- Ca4Bi2O (I4/mmm), +1.5% uniaxial strain along [001]: PBE0@PBE calculated band gap 2.28 eV
- Zn2TiGeO6 (R3): HSE06 hybrid DFT calculated band gap 4.32 eV